DFT results

- AlZn2AgO4 [I-42m], carriers: electrons: a thermal average over PBEsol's bands (fitted to HSE06's) n-type conductivity effective mass from HSE06 bands 0.313 m_0